Simulation summary

At the DFT (PBEsol) level, monoclinic Co3NiGe2Si2 [Pm, #6] shows a density of states within about 0.2 eV of the Fermi level of 0.390 states/eV per atom. At the MACE-MPA-0 (machine-learned potential) level, tetragonal Be3HgO4 [I-42m, #121] shows a lowest optical phonon at the zone centre (negative if imaginary) of 140.9 cm⁻¹.